DFT results

AgCu2PS4 (space group Pmn21), biaxial ε_∥ = +0.8%, (001) plane
functional: PBEsol+D3
volume: 17.6 Å^3/atom